Ru on Hf's site in a stack of amorphous HfO2 between Ru(0001) electrodes, 8.5 Å from the electrode's outer plane at interface 1, in the amorphous HfO2, at a site bonded to 7 O, 10.5×10¹³ per cm² by DFT (r2SCAN) (remark: one site in one model; includes a wider rearrangement of the stack; not checked against measurements) -> formation energy at the electrode Fermi energy with respect to hexagonal close-packed Ru and Hf 7.83 eV
interstitial F in amorphous HfO$_{2}$ and amorphous SiO$_{2}$ layers between TiN(001) electrodes, with O in excess by 1.7 per nm², 2.0 Å from the electrode's outer plane at interface 2 (with the amorphous SiO2), 8.6×10¹³ per cm² by DFT (r2SCAN) (remark: one site in one model; not checked against measurements) -> defect formation energy at the electrode Fermi level, referenced to F$_{2}$ molecules -4.22 eV